rVV10 predicts that H₄FeMnO₄ (P2/m) (remark: not the ground state) has a net magnetization of 0.90 μB/atom.
DFT (PBE) gives Mn₂CoAu (P4/mmm) (remark: not the ground state) a net magnetization of 2.22 μB/atom.
DFT (PBEsol) predicts that the (001) facet of ferrite (Fe) (4.3 Å film) has a net magnetization of 2.83 μB/atom.
DFT-LDA gives perovskite YCrO₃ (remark: not the ground state) a net magnetization of 0.60 μB/atom.
DFT-LDA predicts that a (110) film of TiFeSb (about 8 Å thick, with Zn for the outermost Ti) has a net magnetization of 0.11 μB/atom.
DFT (PBE) predicts that a (010) film of CrMnAs2 (about 12 Å thick (on the ordered crystal's own axes)) has a net magnetization of 0.95 μB/atom.
DFT (PBE) predicts that γ-LiFeO2 (I41/amd) (remark: not the ground state) has a net magnetization of 0.86 μB/atom.
DFT (PBE) predicts that the (110) facet of MnZn (Pm3̄m) (12.5 Å film) has a net magnetization of 1.53 μB/atom.